## NiIr2Zn2GeSb (P4/nmm)
r2SCAN results
net spin moment: 0.00 Bohr magnetons per atom